First-principles data

At the PBEsol level, a (100)-oriented film of AlGaLaZn₂ (~10 Å slab cut parallel to {100} of the tetragonal parent structure, with Pb occupying the outermost Al sites) shows a density of states within about 0.2 eV of the Fermi energy of 0.504 states/eV per atom. At the r²SCAN level, the (110) surface of Pd₃Ti₅ (P4/mmm, tetragonal) (6.1 Å thick layer) shows a density of states within about 0.2 eV of the Fermi energy of 1.194 states/eV per atom. At the r²SCAN level, a (101)-oriented film of PtRu₂Sc₃ (thickness ≈ 12 Å, indexed as {310} in the underlying cubic cell, Fe substituted for the outermost Ru) shows a density of states within about 0.2 eV of the Fermi energy of 0.576 states/eV per atom, an electron spin polarization in an energy window around EF of -24.58 % and a max. atomic spin moment ms of 3.037 μ_B. At the r2SCAN+SOC level, the (001) surface of Pt₃Sn₄ (C2/m, monoclinic) (10.8 Å thick layer) shows a density of states within about 0.2 eV of the Fermi energy of 0.474 states/eV per atom. At the SOGGA level, CoIr₂ (C2/m, monoclinic) shows a density of states within about 0.2 eV of the Fermi energy of 1.187 states/eV per atom, an electron spin polarization in an energy window around EF of -1.60 % and a max. atomic spin moment ms of 1.535 μ_B. At the PBEsol level, the (11-20) surface of In₃Se (R-3m, rhombohedral) (9.8 Å thick layer) shows a density of states within about 0.2 eV of the Fermi energy of 0.432 states/eV per atom. At the r2SCAN+SOC level, the (100) surface of BaGe₂IrRu (I-4m2, tetragonal) (12.8 Å thick layer) shows a density of states within about 0.2 eV of the Fermi energy of 0.466 states/eV per atom. According to HISS, the (311) surface of L12 PdCu3 (Pm-3m) (4.4 Å film) (remark: doubtful) has a density of states within about 0.2 eV of the Fermi energy of 0.177 states/eV per atom. According to HISS, Ir₃Ru (P4/mmm, tetragonal) has a density of states within about 0.2 eV of the Fermi energy of 0.654 states/eV per atom and an average band velocity magnitude at EF of 8.375 10⁵ m/s. According to r²SCAN, the (001) surface of InTi₈ (I4/mmm, tetragonal) (3.9 Å thick layer) has a density of states within about 0.2 eV of the Fermi energy of 0.978 states/eV per atom. At the LDA level, the (110) surface of Hf₂In₃Mg (P4/mmm, tetragonal) (4.4 Å thick layer) shows a density of states within about 0.2 eV of the Fermi energy of 1.080 states/eV per atom. At the PBEsol level, the (110) surface of AlLa₂Mg (Fm-3m, cubic) (13.5 Å thick layer) shows a density of states within about 0.2 eV of the Fermi energy of 1.003 states/eV per atom. At the PBEsol level, Al₄NiRh₂ (R-3m, rhombohedral) shows a density of states within about 0.2 eV of the Fermi energy of 0.286 states/eV per atom. According to r²SCAN, a (001)-oriented film of AuSn₄ (thickness ≈ 10 Å, In substituted for the outermost Sn) has a density of states within about 0.2 eV of the Fermi energy of 0.468 states/eV per atom. At the TASK level, the (100) surface of CrRh₃ (I4/mmm, tetragonal) (7.5 Å thick layer) (remark: doubtful) shows a density of states within about 0.2 eV of the Fermi energy of 1.165 states/eV per atom, an electron spin polarization in an energy window around EF of 32.88 % and a max. atomic spin moment ms of 3.776 μ_B. At the r²SCAN level, a (110)-oriented film of GaSc₂Zn (thickness ≈ 9 Å, In substituted for the outermost Ga) shows a density of states within about 0.2 eV of the Fermi energy of 0.803 states/eV per atom.